Simulation summary

Formula	Symmetry	Method	Result
monoclinic GeBr2F10	P2_1/c	r²SCAN+rVV10	EFG V_zz (Ge) -10.8 ×10²¹ V/m²; η_Q(Ge) 0.06; magnitude of the Ge quadrupole coupling constant 51.1 MHz; Ge NQR frequency ν_NQR (highest line) 8.51 MHz; EFG V_zz (Br) -158 ×10²¹ V/m²; η_Q(Br) 0.14
K2UPu2S6	C2/m	HSE06 hybrid DFT	computed E_g 2.3 eV
orthorhombic PuHfO3	Pnma	r2SCAN meta-GGA	hole effective mass along the c axis 7.1 m_e; hole effective mass along the a axis 12 m_e
tetragonal La5Zn4Sn	P4/mmm	r2SCAN meta-GGA	shear modulus 24.8 GPa; Young modulus 63.7 GPa; Poisson ratio 0.29; mass per unit volume 6.53 g/cm³; modulus of hydrostatic compression 49.8 GPa; universal elastic anisotropy (A_U) 0.77
monoclinic Nb2FeP	P2_1/m	r2SCAN meta-GGA	resistivity × MFP, worst axis 33.9 ×10⁻¹⁶ Ω m²
Mg3PtN	Pm-3m	r2SCAN meta-GGA	dip position in the reflection spectrum 700 nm; reflectivity at the dip 22 %
Heusler Ru2HfSn	Fm-3m	r2SCAN meta-GGA	elastic modulus c11 382 GPa; elastic modulus c12 136 GPa; elastic modulus c44 122 GPa
CuC3NH4I	P-1	r²SCAN+rVV10	E_f -0.1 eV per atom
Rb2HgI2F2	I4/mmm	r²SCAN+rVV10	effective mass of electrons 0.47 m_e
orthorhombic ordered BaGa1.5Al0.5	Fmmm	r2SCAN meta-GGA	average volume per atom 29 Å3/atom
tetragonal SrCu8P4	I4/m	r2SCAN meta-GGA	real part ε_1 of the complex permittivity for 633 nm light 7.4; imaginary dielectric function ε_2(633 nm) 11
monoclinic Ba2CaYSe4	P2/m	r²SCAN+rVV10	resistivity × MFP, worst axis 36.5 ×10⁻¹⁶ Ω m²